Calculated properties

When a neutral missing Ti atom (v_Ti) in TiZrCN [R3m] (28-atom supercell) is calculated with PBEsol+DMFT, the largest lasting moment of a d shell in the paramagnet is 0.083 μB and the largest instantaneous moment of a d shell is 1.454 μB.
When InNbO₄ [I4₁/a] is calculated with GGA-PBEsol (remark: doubtful: the cell is unstable against strain in DFT), the elastic constant C11 is 251.0 GPa, the elastic constant C12 is 190.7 GPa, the elastic constant C13 is 88.52 GPa, the elastic constant C33 is 188.0 GPa and the elastic constant C44 is 5.63 GPa.
When a sheet of TaW2S4Se2 [Cm] (2 layers) is calculated with DFT-LDA (remark: doubtful), the work function is 5.70 eV.
We ran HSE on MgGeF₄ [P1] and found that its calculated band gap is 5.82 eV.